Mg2Pd in I4/mmm by r2SCAN+SOC => N(E) within ~0.2 eV of E<sub>F</sub> 0.351 states/eV per atom, average electron speed at the Fermi level 9.030 10⁵ m/s
AlZn<sub>3</sub>La<sub>2</sub> in Cm, using the Y<sub>2</sub>Zn<sub>3</sub>Al cell parameters by DFT-HSE06 => N(E) within ~0.2 eV of E<sub>F</sub> 0.561 states/eV per atom
RhPt<sub>3</sub> in Pm-3m, pressurized to 6 GPa by HSE12s+SOC => N(E) within ~0.2 eV of E<sub>F</sub> 1.220 states/eV per atom, average electron speed at the Fermi level 3.178 10⁵ m/s
GaPdV in P-62m by DFT (LDA) => N(E) within ~0.2 eV of E<sub>F</sub> 1.213 states/eV per atom, spin polarization P close to the Fermi level 11.64 %, largest local magnetic moment (spin contribution) 0.198 Bohr magnetons
HfNiSi4 in R-3m by DFT-r2SCAN (remark: doubtful: the average over energy may be far from the value at the Fermi level itself, and can even change the other way) => N(E) within ~0.2 eV of E<sub>F</sub> 0.315 states/eV per atom
HfZrMoCu in F-43m by DFT-HSE06 => N(E) within ~0.2 eV of E<sub>F</sub> 0.583 states/eV per atom, average electron speed at the Fermi level 4.708 10⁵ m/s, polycrystalline shear modulus in the Voigt-Reuss-Hill approximation 59.83 GPa, modulus of elasticity (Hill average) 158.0 GPa, elastic constant C<sub>11</sub> 218.0 GPa, elastic constant C<sub>12</sub> 111.3 GPa
Ir<sub>5</sub>W in Cmmm by DFT (LDA) => N(E) within ~0.2 eV of E<sub>F</sub> 0.659 states/eV per atom
Al<sub>2</sub>WTa in Pm by WC => N(E) within ~0.2 eV of E<sub>F</sub> 0.395 states/eV per atom, average electron speed at the Fermi level 5.304 10⁵ m/s
SnZnCa in P6<sub>3</sub>/mmc by DFT-PBEsol => N(E) within ~0.2 eV of E<sub>F</sub> 0.219 states/eV per atom, direction-averaged Drude plasma frequency 3.170 eV, intraband plasma energy for polarisation parallel to the basal plane 3.334 eV, bare c-axis plasma frequency ω<sub>p</sub>,c 2.812 eV, direction-averaged ρλ 35.52 10⁻¹⁶ Ω m², ρ<sub>0λ</sub> within the basal plane 32.73 10⁻¹⁶ Ω m²
Ni<sub>3</sub>Fe<sub>3</sub>Sb<sub>2</sub>As in P-6 by MS0 (remark: not the ground state) => N(E) within ~0.2 eV of E<sub>F</sub> 0.463 states/eV per atom, spin polarization P close to the Fermi level 9.42 %, largest local magnetic moment (spin contribution) 2.607 Bohr magnetons
Te in Pm-3m, at 4.5 GPa by AM05 => N(E) within ~0.2 eV of E<sub>F</sub> 0.516 states/eV per atom, average electron speed at the Fermi level 16.60 10⁵ m/s, direction-averaged Drude plasma frequency 11.38 eV, direction-averaged ρλ 6.335 10⁻¹⁶ Ω m²
WSnO<sub>5</sub> in Amm2, using the IrWO<sub>5</sub> cell parameters by rMS-RPBEl => N(E) within ~0.2 eV of E<sub>F</sub> 0.128 states/eV per atom
ordered Ga<sub>0.25</sub>Al<sub>0.75</sub> in Cmmm by DFT-r2SCAN => N(E) within ~0.2 eV of E<sub>F</sub> 0.362 states/eV per atom, direction-averaged Drude plasma frequency 11.98 eV, direction-averaged ρλ 5.463 10⁻¹⁶ Ω m²
Ru2NiAl3 in Cmmm, on the lattice of Ru2PtAl3 by WC => N(E) within ~0.2 eV of E<sub>F</sub> 0.282 states/eV per atom
ThCr2Si2-type Pd<sub>2</sub>LaAs<sub>2</sub> by WC => N(E) within ~0.2 eV of E<sub>F</sub> 0.336 states/eV per atom
ZrMoN2 in P-6m2 by DFT (LDA) => N(E) within ~0.2 eV of E<sub>F</sub> 0.547 states/eV per atom, average electron speed at the Fermi level 2.652 10⁵ m/s
PbZnAg<sub>2</sub>Te<sub>4</sub> in I-4 by DFT (LDA) => N(E) within ~0.2 eV of E<sub>F</sub> 0.209 states/eV per atom
TiZn3 in P63/mmc by DFT-HSE06 => N(E) within ~0.2 eV of E<sub>F</sub> 0.341 states/eV per atom
Ga<sub>2</sub>Ru<sub>3</sub>Mn in P-3m1 by OFR2 => N(E) within ~0.2 eV of E<sub>F</sub> 0.600 states/eV per atom, spin polarization P close to the Fermi level 17.58 %, largest local magnetic moment (spin contribution) 2.658 Bohr magnetons
NbYGe in P4/nmm by DFT-PBEsol => N(E) within ~0.2 eV of E<sub>F</sub> 1.069 states/eV per atom, direction-averaged Drude plasma frequency 3.384 eV, intraband plasma energy for polarisation parallel to the basal plane 3.371 eV, bare c-axis plasma frequency ω<sub>p</sub>,c 3.408 eV, direction-averaged ρλ 11.88 10⁻¹⁶ Ω m², ρ<sub>0λ</sub> within the basal plane 12.52 10⁻¹⁶ Ω m²
AlW<sub>2</sub>Ta<sub>2</sub> in I4/mmm, using the Ta<sub>2</sub>W<sub>2</sub>Cu cell parameters by r2SCAN+rVV10 => N(E) within ~0.2 eV of E<sub>F</sub> 0.785 states/eV per atom
PdAg<sub>3</sub> in I4/mmm, using the Ag<sub>3</sub>Cu cell parameters by DFT-r2SCAN => N(E) within ~0.2 eV of E<sub>F</sub> 0.266 states/eV per atom, average electron speed at the Fermi level 11.21 10⁵ m/s
RuMoBaAs<sub>2</sub> in I-4m2 by DFT-PBEsol => N(E) within ~0.2 eV of E<sub>F</sub> 0.932 states/eV per atom, polycrystalline shear modulus in the Voigt-Reuss-Hill approximation 22.89 GPa, modulus of elasticity (Hill average) 62.97 GPa, elastic constant C<sub>11</sub> 123.4 GPa, elastic constant C<sub>12</sub> 77.74 GPa, elastic constant C<sub>13</sub> 69.07 GPa
ZrHf<sub>2</sub>N<sub>2</sub> in R3m by M11-L => N(E) within ~0.2 eV of E<sub>F</sub> 0.489 states/eV per atom